Calculated properties

| Compound | System | Theory | Remark | Binding energy (positive if bound) relative to interstitial H 5.0 Å into the amorphous SiO2 (Fermi level at the VBM of amorphous InGaZnO4) [eV] |
|---|---|---|---|---|
| V_O + H near the interface of a-SiO2 on a-InGaZnO4 (model 2) | at a depth of 1.7 Å in amorphous SiO2 from interface 1 | DFT-r2SCAN | one site in one model; includes a wider rearrangement of the stack; the passivant doesn't stay bonded at the defect; an unsure charge correction; not checked against measurements | 1.64 |